Calculated properties

amorphous Hf59La22Ti19 oxide by r2SCAN+rVV10 (remark: a learned potential made the glass) → density 7.661 g/cm³, Young's modulus 119 GPa, mean coordination of the cations 6.38, mean bond length 2.178 Å, formation energy -3.69 eV/atom
a-As$_{29}$Ge$_{29}$Se$_{42}$ by r2SCAN+rVV10 (remark: a learned potential made the glass) → density 4.585 g/cm³, Young's modulus 25.2 GPa, mean coordination 2.86, mean bond length 2.438 Å, formation energy -0.0726 eV/atom
a-Zn$_{0.32}$Al$_{0.31}$In$_{0.28}$Sn$_{0.09}$O$_{1.385}$ by r2SCAN+rVV10 (remark: a learned potential made the glass) → density 5.283 g/cm³, Young's modulus 108 GPa, mean coordination of the cations 4.81, mean bond length 1.994 Å, formation energy -2.17 eV/atom
a-Si$_{0.79}$Al$_{0.21}$O$_x$N$_y$ (N/(N+O) = 0.21) by r²SCAN (remark: a learned potential made the glass) → static dielectric constant 5.91
amorphous Sn75In25 oxide by r2SCAN+rVV10 (remark: a learned potential made the glass) → density 6.776 g/cm³, Young's modulus 127 GPa, mean coordination of the cations 5.88, mean bond length 2.089 Å, formation energy -1.76 eV/atom
amorphous Hf78Sc17Si5 oxide by r²SCAN (remark: a learned potential made the glass) → static dielectric constant 18.1
amorphous Si39Sb19Se31Te11 by r²SCAN (remark: a learned potential made the glass) → static dielectric constant 13.6
amorphous Ge32Te53S15 by r2SCAN with HSE06's shift (remark: a learned potential made the glass) → refractive index at 1550 nm 4.109
a-Sn$_{0.59}$Zn$_{0.41}$O$_{1.59}$ by r2SCAN with HSE06's shift (remark: a learned potential made the glass) → refractive index at 633 nm 2.078
a-Hf$_{0.68}$Al$_{0.17}$Si$_{0.08}$Y$_{0.07}$O$_{1.88}$ by r2SCAN with HSE06's shift (remark: a learned potential made the glass) → calculated Tauc gap 5.77 eV, refractive index at 633 nm 1.960
a-Ge$_{22}$Se$_{64}$Te$_{14}$ by r²SCAN (remark: a learned potential made the glass) → static dielectric constant 10.3
amorphous Ti58Al16Zr16Ge10 oxide by r²SCAN (remark: a learned potential made the glass) → static dielectric constant 23.4
amorphous Si47H34C19 at 2.219 g/cm³ by r2SCAN with HSE06's shift (remark: a learned potential made the glass; this method failed a lab check: refractive index) → refractive index at 633 nm 3.039
a-Sb$_{36}$Se$_{30}$Te$_{34}$ by r2SCAN with HSE06's shift (remark: a learned potential made the glass; this method failed a lab check: Tauc gap, between like materials) → calculated Tauc gap 0.870 eV
a-Ge$_{45}$Se$_{36}$Te$_{19}$ by r²SCAN (remark: a learned potential made the glass) → static dielectric constant 19.9
a-Ta$_{0.93}$Si$_{0.07}$O$_{2.465}$ by r2SCAN with HSE06's shift (remark: a learned potential made the glass) → calculated Tauc gap 4.72 eV, refractive index at 633 nm 2.053
a-Si$_{0.68}$Zn$_{0.32}$O$_{1.68}$ by r2SCAN+rVV10 (remark: a learned potential made the glass) → density 2.963 g/cm³, Young's modulus 62.0 GPa, mean coordination of the cations 3.96, mean bond length 1.730 Å, formation energy -2.61 eV/atom
a-In$_{0.77}$Mg$_{0.16}$Al$_{0.07}$O$_{1.42}$ by r2SCAN with HSE06's shift (remark: a learned potential made the glass) → refractive index at 633 nm 2.049
a-Al$_{0.54}$La$_{0.46}$O$_x$N$_y$ (N/(N+O) = 0.1) by r2SCAN+rVV10 (remark: a learned potential made the glass) → density 4.832 g/cm³, Young's modulus 94.8 GPa, mean coordination of the cations 5.32, mean bond length 2.210 Å, formation energy -3.25 eV/atom
a-In$_{0.86}$Zn$_{0.09}$W$_{0.05}$O$_{1.53}$ by r2SCAN+rVV10 (remark: a learned potential made the glass) → density 6.914 g/cm³, Young's modulus 107 GPa, mean coordination of the cations 5.58, mean bond length 2.136 Å, formation energy -1.80 eV/atom
a-Hf$_{0.33}$Al$_{0.3}$Y$_{0.24}$Ta$_{0.13}$O$_{1.795}$ by r2SCAN with HSE06's shift (remark: a learned potential made the glass) → calculated Tauc gap 5.14 eV, refractive index at 633 nm 1.963
amorphous Ge44S39Te17 by r2SCAN+rVV10 (remark: a learned potential made the glass) → density 4.043 g/cm³, Young's modulus 25.7 GPa, mean coordination 2.85, mean bond length 2.416 Å, formation energy -0.131 eV/atom
a-Hf$_{0.71}$La$_{0.17}$Al$_{0.12}$O$_x$N$_y$ (N/(N+O) = 0.4) by r2SCAN with HSE06's shift (remark: a learned potential made the glass) → calculated Tauc gap 3.66 eV, refractive index at 633 nm 2.318
a-Al$_{0.68}$Si$_{0.25}$B$_{0.07}$O$_{1.625}$ by r2SCAN with HSE06's shift (remark: a learned potential made the glass) → calculated Tauc gap 5.94 eV, refractive index at 633 nm 1.604